Simulation summary

formula	space group	theory	remark	average of the 6 shortest interatomic distances from the Mn site [Å]
MnNa2O3	C2/m	PBE	not the ground state	1.963
Pd2MnNiO4	P2/m	PBEsol	-	1.914